Compound; Symmetry; Case; Functional; Bond length d of the most stretched W–W pair at a shear strain of 0% [Å]; Bond length d of the most stretched W–W pair at a shear strain of 1.4% [Å]; Bond length d of the most stretched W–W pair at a shear strain of 3.5% [Å]; Bond length d of the most stretched W–W pair at a shear strain of 7% [Å]; Bond length d of the most stretched W–W pair at a shear strain of 10.5% [Å]; Bond length d of the most stretched W–W pair at a shear strain of 14% [Å]
W (tungsten); Im3̄m, no. 229; in shear on (112) along [11-1], other stresses relaxed; DFT-r2SCAN; 2.743; 2.756; 2.780; 2.825; 2.876; 2.933